Computed values

formula	symmetry	system	method	remark	result
formation of the SbH(SiH$_{3}$)⁺/H⁻ ion pair (cation rearranged) in electron collisions with free SbH$_{2}$(SiH$_{3}$) molecules	-	-	B2GP-PLYP-D3(BJ)//ωB97X-D3(BJ)	not checked against measurements	minimum energy thermochemically required for the reaction at 0 K 10.28 eV
hydroxylated m-HfO$_{2}$($\bar{1}$11) with terminal and bridging OH coverages of 2.3 and 2.3 nm⁻²	-	surface Hf atom (bonded to 6 O, and to N of the adsorbate; 1.8 Å below the adsorbate-free surface's top heavy atom; one of 2 alike) beside the adsorbed product of the step O-H* + HfCp(NMe2)3 → O-Hf(C5H5)(NMe2)2* + HNMe2, at a coverage of 0.76/nm²	HSE06 ΔSCF on r²SCAN+rVV10 geometries	its lab check passed, but had no case like this; its calibration, in a metal, may not carry over; the product may have lower forms; less sure for a transition metal in a compound	Hf 4f7/2 BE (vs. E$_{vac}$ of the adsorbate-free surface, one-point calibration to experiment) 21.32 eV
dissociation of adsorbed BH into B* and H* on Mo(110) at a B precoverage of 23.2 nm⁻²	-	periodic surface cell of 1.12 square nanometres	harmonic transition-state theory on RPBE//rev-vdW-DF2	-	lg(k$_{fwd}$/s⁻¹) at 200 °C 12.1; lg(k$_{fwd}$/s⁻¹) at 300 °C 12.2; lg(k$_{fwd}$/s⁻¹) at 400 °C 12.3; log10 of the reverse rate coefficient in s⁻¹ per surface site at 300 °C, for unit coverages of the reacting species 8.7
Pt2Al3	P-3m1	stoichiometric crystal	PBEsol + transition-state theory with r²SCAN vibrations	the same calculation in r2SCAN missed its lab check on diffusion in compounds; a lower path may exist	activation energy for net-transport (non-tracer) diffusion of Pt along the c axis at 300 °C 4.31 eV; lg D of Pt parallel to c at 100 °C, mass-transport diffusivity rather than tracer diffusivity, D in cm² s⁻¹ -57.9; lg D of Pt parallel to c at 300 °C, mass-transport diffusivity rather than tracer diffusivity, D in cm² s⁻¹ -37.6; lg D of Pt parallel to c at 400 °C, mass-transport diffusivity rather than tracer diffusivity, D in cm² s⁻¹ -32.0